DFT results

## LaScSi (space group I4/mmm)
DFT (PBEsol) results
remark: without LO-TO splitting
ω_max(Γ): 265 cm⁻¹